Simulation summary

Pd3Ir3Fe (Cm) by hybrid DFT (HSE06) (remark: not the ground state) => net magnetic moment 0.79 μB/atom
Co2Mn (Fd-3m) by DFT-PBEsol => net magnetic moment 2.21 μB/atom
NbV2Se4Te2 (P-6m2) by r²SCAN+rVV10 => net magnetic moment 0.34 μB/atom
MnVLaP2 (I-4m2), lattice fixed to that of SrVMnP2 by rVV10 (remark: doubtful) => net magnetic moment 0.26 μB/atom
TaFeNi2 (P4/mmm) by r²SCAN+rVV10 => net magnetic moment 0.23 μB/atom
Sc2Pr2SrO7 (I4/mmm) by DFT (r2SCAN) => net magnetic moment 0.33 μB/atom
PdCoIr2Si2 (P3m1), (0001)-plane biaxial strain: -1% by HSEsol => net magnetic moment 0.32 μB/atom
AuPt6Cr (P4/mmm), ↑↓↑↓ spin stacking of (100) planes by DFT-PBEsol => net magnetic moment 0.00 μB/atom